Calculated properties

- Sn4ZnCu3Sr2 (P-4m2): r²SCAN near-Fermi-level density of states (DOS, window half-width ≈ 0.4 eV) 0.337 states/eV per atom
- MnV3 (110) surface (Fm-3m), thickness t = 4.1 Å: r²SCAN ⟨d_NN⟩ 2.334 angstrom, vertical distance between the film's topmost and bottommost nuclei 2.252 angstrom, minimum atomic pair distance r_min 2.278 angstrom
- AlBN2 (Pc): TM (remark: doubtful: it includes the strain energy of another functional's geometry) formation enthalpy -1.12 eV atom⁻¹
- fluorite-type Al2Pt: GGA-PBEsol near-Fermi-level density of states (DOS, window half-width ≈ 0.4 eV) 0.389 states/eV per atom
- Ga8TeSe5S2 (P3m1), neutral Se vacancy defect (site 5 of 5), 48 atoms/cell: EV93 calculated maximum bandgap in the neighbourhood of the Fermi energy 0.271 eV, calculated E_LUMO − E_HOMO 0.271 eV
- CuMoTiZr (F-43m): vdW-DF2 near-Fermi-level density of states (DOS, window half-width ≈ 0.4 eV) 0.851 states/eV per atom
- ordered MoSe0.5Te1.5 (Pm), two-dimensional (2D) nanosheet, 1-layer-thick film: r2SCAN+rVV10+SOC (remark: doubtful: it includes the strain energy of another functional's geometry) formation enthalpy -0.31 eV atom⁻¹
- AlIn3AsSb3 (P3m1), Sn substitutional on Al, 1 of 4 replaced: r²SCAN near-Fermi-level density of states (DOS, window half-width ≈ 0.4 eV) 0.083 states/eV per atom
- Al3GaCo3 (R-3m): SevenNet-l3i5 (machine-learned potential) volume per atom 13.2 Å³ per atom
- AlB2-type Ga2Ba (11-20) surface (P6/mmm), thickness t = 8.7 Å: GGA-PBEsol work function Φ 3.07 eV
- wolframite-type NbGaO4 (001) surface, thickness t = 9.9 Å: GGA-PBEsol electron affinity χ 4.36 eV
- GeSi3C (Cm), neutral C vacancy defect (next to 1 Ge and 3 Si), vs. pure elements, 40 atoms/cell: r²SCAN defect formation enthalpy ΔH_f -0.93 eV
- Ba4AsSe2 (Cmcm), (010) surface, 15.1 Å film: HSE12s calculated band-gap energy 0.00 eV
- RhMg4Ca (Pmma), neutral Mg on the Rh site, vs. pure elements, 24 atoms/cell: optB86b-vdW (remark: doubtful: it includes the strain energy of another functional's geometry) defect formation enthalpy ΔH_f 1.99 eV
- Ir5Cr (110) surface (Amm2), thickness t = 3.4 Å: r²SCAN (remark: doubtful) work function Φ 4.90 eV
- Bi2Ir2TeS (P21): r²SCAN effective mass of electrons 0.33 mₑ